First-principles data

crystal	system	method	remark	length of the shortest adsorbate-to-surface H-Ga bond [angstrom]	largest change in Si–H bond distance upon adsorption [angstrom]	largest change in Si–N bond distance upon adsorption [angstrom]
trisilylamine adsorbate on a bare In₀.₅Ga₀.₅As(110) surface	coverage 0.69 per nm², intact	r2SCAN+rVV10	the alloy is an ordered stand-in	2.08	0.032	0.020